DFT results

MnFe2CoAl4 (P4/mmm), (103) surface by DFT (r2SCAN) → surface energy 1.91 J/m²